We ran DFT-HSE06 on Zr4Ta4AgAu3 [I4mm] and found that its volume is 19.2 Å³/atom. We ran DFT-r2SCAN on Lu4C3 [I-43d] (remark: without LO-TO splitting) and found that its highest zone-center phonon is 567 cm-1. When strontium orthosilicate (Sr2SiO4) [P21/m] is calculated with AM05 (remark: doubtful), the hole mass (harmonic mean over directions) is 3.158 m_e. We ran Stillinger-Weber (force field) on HgZn3S3Te [P3m1] and found that its elastic constant C44 is 26.12 GPa, its Poisson's ratio (Hill average) is 0.343, its longitudinal speed of sound in a polycrystal is 5.049 km/s, its transverse speed of sound in a polycrystal is 2.468 km/s and its elastic Debye temperature is 288.7 K. When NbW4Mo [C2/m] (+3% strain applied along the [010] axis) is calculated with HISS, the density of states within about 0.2 eV of the Fermi level is 0.254 states/eV per atom, the energy relative to the unstrained cell is 14.15 meV/atom and the uniaxial stress, positive in tension is 9.948 GPa. We ran AM05+SOC on Mo2ZrS3Te3 [P3m1] and found that its calculated band gap is 0.00 eV. We ran HISS on CaZrO3 [Pm-3m] (on the lattice of CaGeO3) (remark: without LO-TO splitting) and found that its highest zone-center phonon is 1091 cm-1. When Ti2IrNiCu2Al2 [P-4m2] is calculated with DFT-r2SCAN, the resistivity from phonons at 300 K (in the basal plane) is 63.30 μΩ cm, the resistivity from phonons at 300 K (along c) is 51.40 μΩ cm, the electron-phonon coupling constant λ is 0.536 and the electrons' mean free path at 300 K is 2.662 nm. When M'-type yttrium tantalate (ε_biax = +2% in the (100) plane) is calculated with DFT-r2SCAN, the static dielectric constant is 17.3. We ran DFT-HSE06 on SrCuGe3 [I4mm] (with the lattice vectors of SrPtGe3) and found that its calculated band gap is 0.00 eV. When Pb3Mg2S5 [R-3m] is calculated with DFT-HSE06, the electron effective mass is 0.32 m_e. When SrRhGa [P4/nmm] (ε_biax = +1.5% in the (001) plane) is calculated with HISS, the volume is 24.6 Å³/atom. We ran DFT-r2SCAN on lithium indium telluride (LiInTe2) [P-3m1] (at a pressure of 4 GPa) and found that its lowest optical phonon at the zone centre (negative if imaginary) is 96.98 cm⁻¹. When MgZn5S4Se2 [P3m1] is calculated with DFT (LDA), the volume is 20.3 Å³/atom. We ran TM on Al4BNP4 [R3m] (remark: doubtful) and found that its electron effective mass is 0.26 m_e. We ran PET-OMat-S (machine-learned potential) on SrCaSn2TeS3 [Pm] and found that its volume is 29.0 Å³/atom. We ran MACE-MPA-0 (machine-learned potential) on Ca3Ir2Au [P4/mmm] and found that its formation energy is -0.33 eV/atom. When Li4NI [P4/nmm] is calculated with PET-MAD-S 1.6+D3(BJ) (machine-learned potential), the lowest optical phonon at the zone centre (negative if imaginary) is -249.7 cm⁻¹. We ran DFT-PBEsol on SrRu2P2 [I4/mmm] and found that its density of states within about 0.2 eV of the Fermi level is 0.326 states/eV per atom, its Drude plasma energy (mean over directions) is 3.853 eV, its Drude plasma energy (in the basal plane) is 3.865 eV, its Drude plasma energy (along c) is 3.828 eV, its resistivity times mean free path, ρλ (mean over directions) is 19.50 10⁻¹⁶ Ω m² and its resistivity times mean free path, ρλ (in the basal plane) is 19.44 10⁻¹⁶ Ω m². We ran DSH on AlBN2 [Cm] (-1.5% biaxial strain in the (001) plane) and found that its calculated band gap is 4.88 eV. When Au4Li [I4/mmm] is calculated with DFT (LDA), the density of states within about 0.2 eV of the Fermi level is 0.283 states/eV per atom. Experimentally, SnS2 (trigonal, P-3m1) has a formation enthalpy of -168 kJ/mol. When tin disulfide (SnS2) [I-42d] is calculated with DFT-r2SCAN, the formation energy is -0.42 eV/atom. We ran DFT-HSE06 on PdAu4Sn [C2/m] (+1.5% biaxial strain in the (010) plane) (remark: without LO-TO splitting) and found that its highest zone-center phonon is 138 cm-1. When NaLi2MoF6 [R-3] is calculated with mBJ, the largest spin moment on one atom is 2.739 μB. We ran DFT-PBEsol on CdZn3S2Se2 [Pm] and found that its electron effective mass is 0.12 m_e. When In3PAsN [Imm2] is calculated with DFT-PBEsol, the formation energy is 0.01 eV/atom. When MgTl2SiS4 [I-42m] is calculated with DFT-r2SCAN, the volume is 24.2 Å³/atom. In the lab, SrCO3 (Pnma) shows a formation enthalpy of -1235 kJ/mol. When strontium carbonate (SrCO3) [R3m] is calculated with SCAN, the formation energy is -2.49 eV/atom. When LiLaScCd [F-43m] is calculated with PET-OMat-S (machine-learned potential), the shear modulus (Hill average) is 13.89 GPa, the Young's modulus (Hill average) is 37.40 GPa, the elastic constant C11 is 49.03 GPa, the elastic constant C12 is 36.40 GPa, the elastic constant C44 is 23.35 GPa and the Poisson's ratio (Hill average) is 0.346. We ran DFT-r2SCAN on MgZnO2 [P4/mmm] (at a pressure of 10 GPa) and found that its change in volume is -4.895 %. Measurements on unstrained BAs (zincblende, F-43m) find a band gap of 1.82 eV. We ran DD-r2SCANH on cubic BAs [F-43m] (+1% biaxial strain in the (110) plane) and found that its calculated band gap is 1.79 eV. We ran SevenNet-l3i5 (machine-learned potential) on SrMg4 [I4/m] and found that its elastic constant C44 is 10.27 GPa, its Poisson's ratio (Hill average) is 0.320, its longitudinal speed of sound in a polycrystal is 4.258 km/s, its transverse speed of sound in a polycrystal is 2.189 km/s and its elastic Debye temperature is 239.6 K.